H/Si(110) (H-capped everywhere but the reacting site), band of the rock of GeH3 bonded to Si (mixed with the motion of the slab's own bonds; 2 modes per cell) at the reacting site after the step GeH4(g) → GeH3* + H* (at two bonded surface atoms (bare Si and bare Si)), cell area 1.3 nm² | r2SCAN+rVV10 (remark: the product may have lower forms) | harmonic wavenumber (intensity-weighted mean) 487 cm-1
amorphous SiO$_{2}$ with 4.1 OH/nm², band of the bend of OH bonded to Si (mixed with the Si-O stretch of OH bonded to Si; 3 modes per cell) at the reacting site after the step O-H* + O-HfCl3* → (O)2HfCl2* + HCl (earlier: HfCl4 binds at O-H and loses Cl as HCl), cell area 1.5 nm² | r2SCAN+rVV10 (remark: such values missed their lab check in r2SCAN+rVV10; one small patch, and a learned potential made the glass; the product may have lower forms; less sure, as it couples to atoms that were held) | harmonic wavenumber (intensity-weighted mean) 882 cm-1